Computed values

At the LAK with a full core hole on r2SCAN geometries level, an O atom (neighbours Ga at 1.95 Å (which has 4 O), Zn at 2.04 Å (4 O), Zn at 2.07 Å (5 O), In at 2.10 Å (5 O)) in am-InGaZnO₄ (quenched structure 1, no defects, broadening of 1 eV, energy axis shifted so the ZnO peak matches experiment) (remark: such values missed their lab check; a learned potential made the glass) shows an O K-edge absorption threshold (taken at a cross-section of 0.25 Mb) of 531.94 eV, a centre of gravity of the oxygen K-edge X-ray absorption spectrum over 528–548 eV of 538.51 eV, an E_peak (O K-edge XAS, peak 1 of 3) of 535.0 eV, an O K-edge absorption peak energy (2nd of 3 peaks) of 538.7 eV and a hν at O K-edge XAS peak 3 of 3 of 540.0 eV.